| Formula | Space group | Case | Functional | Remark | Result |
|---|---|---|---|---|---|
| free-standing (100) slab of polar orthorhombic (Pca21) HfO2 with 6 cation layers | - | polar c direction, ε_∥ = -3% (biaxial), both faces bare | LDA on r2SCAN+rVV10 geometries | not checked against measurements | surface energy γ (mean of both faces, relative to the equally strained crystal) 1.97 J/m^2; relative energy (unstrained monoclinic P21/c bulk taken as zero) 577.2 meV per cation; energy of the bulk counterpart under the same strain above the strain-free bulk P21/c phase 89.3 meV per cation; absolute value of the vacuum-level discontinuity across the film 0.00 eV |
| SnO2 (rutile) (201)[010] STGB | - | - | HSE06 | from thin grains and few k-points, so it can be tenths of an eV off; the two grains' band edges are offset, which narrows the gap; may depend on the cell's size | calculated energy gap 2.64 eV; highest occupied level minus bulk valence band maximum -0.01 eV; lowest unoccupied level with respect to the bulk conduction band bottom -0.21 eV |
| H atom loss from gaseous CHFI2 to form CFI2 | - | - | PBE0-D3(BJ)//ωB97X-D3(BJ) | not checked against measurements | BDE(0 K) 3.83 eV |
| gas-phase reaction Al(CH3)2Cp → Al(cyclo[CCHCHCHCH])(CH3) + CH4 | - | - | PBE0-D3(BJ) | - | ν_imag of the transition state (magnitude) 1235 cm⁻¹; C-H bond length in the transition state (breaking bond) 1.582 Å; Al-C bond length in the transition state (breaking bond) 2.252 Å; r(C···H) of the newly forming bond in the transition structure 1.328 Å |
| a-Si3N4 slab terminated by NH2 (4.3 nm⁻²) and NH (4.3 nm⁻²) | - | reaction N-H* + Ru(EtCp)2 → N-Ru(EtCp)* + EtCpH (Ru(EtCp)2 = bis(ethylcyclopentadienyl)ruthenium) at a full inhibitor layer of dichlorodimethylsilane (bound by SiMe2Cl2 + H* → SiC2H6Cl* + HCl; 2.6 per nm²), 1.16 nm² surface unit cell, gas-phase pressure of 10 Pa | transition-state theory on r2SCAN+rVV10 | not checked against measurements; a higher saddle may lie on the way; an unconfirmed saddle; its edge-sharing tetrahedra may be unusually reactive; one patch of a glass that a learned potential made; the separated products may be too high; the slab has a lower form; with estimated vibrations | log10 of the site-normalized net reaction rate in s⁻¹ at 150 °C, with competing channels neglected -41.3; log10 of the site-normalized net reaction rate in s⁻¹ at 250 °C, with competing channels neglected -33.7; log10 of the site-normalized net reaction rate in s⁻¹ at 350 °C, with competing channels neglected -28.5 |
| H-containing amorphous SiOCN (11 at.% H, simulated as Si40O40N18C10H14) | - | reaction Si-C + NH3 → Si-NH2 + H-C of one molecule with one Si-C bond, one typical site, d(Si–C) = 1.88 Å, ∠Si–C–X = 106°, 106° and 129° to this bond, attacked Si coordination 2 O + 1 N + 1 C, leaving C coordination 2 H + 2 Si | r2SCAN+rVV10 | this method missed its lab check on reaction energies; the glass is a bond-switching model | reaction energy relative to the gas-phase molecule and the pristine glass (negative = exothermic) 0.85 eV |
| zirconium(IV) silicate | I41/amd, tetragonal | point defect V_Zr, charge -3, spin 1/2, about Cs symmetry, nucleus: O with 1 Si at 1.63 Å and 2 Zr at 2.13 to 2.32 Å, 2.86 Å from the atom with the most spin, mean of 2 alike | r2SCAN on HSE06 geometries | this charge is never the stable one; the state is in doubt | net unpaired spin inside the atomic Voronoi polyhedron 0.023 electrons |
| decomposition of surface-bound SiH3F to surface-bound SiH3 and fluorine adatom on W(110) | - | - | RPBE//rev-vdW-DF2 | not checked against measurements | reaction energy E_rxn, non-interacting separate adsorbates 0.42 eV |
| amorphous In-Ga-Zn oxide (In:Ga:Zn = 2:1:1) | - | O atom (neighbours Ga at 1.80 Å (which has 4 O), Zn at 1.88 Å (4 O), In at 2.17 Å (6 O)), defect-free, quenched sample 3, 1 eV broadening, energy scale calibrated to ZnO's measured peak | r2SCAN with half a core hole | not checked against measurements; a learned potential made the glass | oxygen K-edge photoabsorption cross section at peak 1 of 3 0.86 Mb; O K-edge absorption cross section at the 2nd of 3 peaks 0.94 Mb; O K-edge XANES peak cross-section (peak 3 of 3) 0.61 Mb |
| N-substituted 2H-WSe2 (P63/mmc, 1.56% of Se replaced, N_N = 5.0×10²⁰ cm⁻³) | - | bulk layered crystal, periodic array of neutral dopants, at the undoped r2SCAN+rVV10 lattice, site symmetry 3m | r2SCAN+rVV10 | not checked against measurements | avg. NN bond length at the N atom 2.011 Å; displacement of the N atom from its ideal lattice site 0.74 Å; M_tot per dopant 0.73 μB; mean bond distance between the atom to be replaced and its first neighbours in the perfect host crystal 2.533 Å |
| gaseous AlCl(NEt2) | - | name: chloro(diethylamido)aluminium | binary-encounter-Bethe (BEB) theory on Hartree-Fock orbitals with an ωB97M-V threshold | not checked against measurements | total electron ionization cross section at 50 eV 17.9 Å²; total electron ionization cross section at 70 eV 18.8 Å²; total electron ionization cross section at 100 eV 18.1 Å²; total electron ionization cross section at 200 eV 14.1 Å²; total electron ionization cross section at 500 eV 8.17 Å²; total electron ionization cross section at 1000 eV 4.92 Å² |
| monoclinic ZrO2(-111), hydroxylated (4.5 bridging OH per nm²) | - | acetic acid adsorbed, 1.33 nm² surface unit cell, gas-phase pressure of 10 Pa | transition-state theory on r2SCAN+rVV10 | not checked against measurements; includes a rearrangement of the surface | log10(equilibrium coverage) of the molecularly adsorbed species at 250 °C, as a fraction of sites and with reactions neglected 0.0 |
| an isolated pair of neutral Mg and Cs atoms | - | lowest electronic state found, the interaction energy over the bare nuclei's repulsion | scalar-relativistic r2SCAN | not checked against measurements | Coulomb screening function at an internuclear distance of 3 Å 0.000192; Coulomb screening function at an internuclear distance of 3.25 Å 9.95e-05; Coulomb screening function at an internuclear distance of 3.5 Å 1.56e-05; Coulomb screening function at an internuclear distance of 3.75 Å -3.66e-05 |
| bare amorphous Al2O3 | - | surface Al atom (bonded to 3 O, and to Cl of the adsorbate; 0.2 Å below the adsorbate-free surface's top heavy atom) beside reacted SiCl4 (split into Cl2Si (on O) and 2 × Cl (on Al)), coverage 0.90 per nm² | r2SCAN ΔSCF on r2SCAN+rVV10 geometries | its lab check passed, but had no case like this; one small patch, and a learned potential made the glass; its calibration, in a metal, may not carry over; other products may be lower | Al 2p3/2 binding energy (referenced to the vacuum level of the adsorbate-free surface, calibrated to one measured line) 80.63 eV |
| F2 on the bare Ta-terminated θ-TaN(0001) surface | - | coverage 1.12 per nm², reacted: split into 2 × F (on Ta), 1 F-F bond opened | rev-vdW-DF2 | the same calculation in r2SCAN+rVV10 missed its lab check; the surface is metastable, as it has a lower form | reactive adsorption energy relative to the gas-phase molecule (negative = exothermic) -9.77 eV |
| polar orthorhombic (Pca21) Hf0.5Zr0.5O2 with Ca on 6.25% of the cation sites and compensating vacancies on 3.12% of the O sites | - | σ = 0, single SQS configuration, Hf15Zr15Ca2O62 | r2SCAN+rVV10 | - | volume per cation 33.84 Å³; average polar anion displacement relative to the fluorite structure 0.264 Å |
| gas-phase dissociation CaMe2 → CaMe + CH3 | - | - | ωB97M-V//ωB97X-D3(BJ) | not checked against measurements | BDE(0 K) 2.26 eV |
| freestanding anatase-phase (I41/amd) TiO2 nanosheet with (101) faces and 4 cation layers | - | 2×1 supercell, 2 H2O adsorbed on each surface per 39 Å² cell | r2SCAN+rVV10 | not checked against measurements; sensitive to the arrangement of H | absolute value of the vacuum-level discontinuity across the film 0.01 eV; ionization energy shift with respect to the bare film (referenced to the bulk band edge, average of both faces) -1.10 eV |
| amorphous SiO2 | - | one Cl2 molecule | r2SCAN+rVV10 | not checked against measurements; a learned potential made the glass | dissolution energy at the most favourable site (referenced to the free gas, negative for binding, 5-cell median) -0.58 eV; energy of solution from the free gas into the most stable site, zero-point energy included (negative if bound, median of 5 simulation cells) -0.57 eV |
| molybdenum | Im-3m, cubic | migration of the Ru_Mo–V_Mo pair, path: the lowest for long-range travel | r2SCAN | a rival form or path lies close; the same calculation in PBEsol missed its lab check | pressure derivative of the migration barrier, dE_m/dP 0.0 Å³; biaxial strain sensitivity of the activation energy for migration, (110) plane, tension positive, signed minimum over orientations -59 meV/%; rate of change of the diffusion barrier with equibiaxial tensile strain in the (110) plane, highest value over orientations 32 meV/%; smallest signed change in migration barrier per unit tensile strain over all orientations, uniaxial stress along [100] -18 meV/%; highest change in migration barrier per unit tensile strain over all orientations, uniaxial stress along [100] 9 meV/% |
| oxygen vacancy defect in an amorphous Al2O3 capacitor with top and bottom TaN(001) electrodes and 4.8 more oxygen atoms per nm² | - | interface #2, 5.7 Å from the electrode's outermost atomic layer, in amorphous Al2O3, CN = 3 (Al), 8.0×10¹³/cm² | LAK | one site in one model; includes a wider rearrangement of the stack; not checked against measurements | defect formation energy for electrons exchanged with the electrode Fermi level, with respect to O2 molecules 6.77 eV; scavenging energy for moving this site's O to an interstitial site inside the electrode (negative = favourable) 5.31 eV; energy to move O from this site to the nearer interface (negative if favorable) 3.64 eV |
| H interstitial near the amorphous HfO2/amorphous SiO2 interface | - | d = 4.0 Å from interface 2 into a-SiO2, bonding: 1 O (q = +1), 1 Si (q = -1) | HSE06 | one site in one model | total spin magnetization in charge state 0 1 μB; intrinsic atomic orbital charge, H atom, q = 0 0.01 e; largest atomic Hirshfeld spin population, on H, charge state 0 0.91 μB |
| 2×1-reconstructed (100) face of germanium with each row consisting of identically oriented OH–Ge–Ge–H dimers | - | band of the antisymmetric C-H stretch of CH3 bonded to Si (6 modes per cell) at the reacting site after the step O-H* + SiMe3(NMe2) → O-SiMe3* + HNMe2, cell area 1.3 nm² | rev-vdW-DF2 | the product may have lower forms | ω_harm (intensity-weighted mean) 3007 cm⁻¹ |
| InGaZnO4 (amorphous) | - | O atom (bonded to 2 In and 1 Ga; 3.80 Å from the defect) at an O vacancy holding two H (charge +2; as one H on metal and a hydroxyl; the missing O was bonded to 3 In and 1 Zn; nearest metals In at 1.8 Å, Zn at 2.0 Å, In at 2.4 Å, In at 2.6 Å and Ga at 3.5 Å) | HSE06 on r2SCAN geometries | such values missed their lab check; a learned potential made the glass; includes a lasting rearrangement of the glass | C_Q (e²qQ/h) of ¹⁷O 5.00 MHz |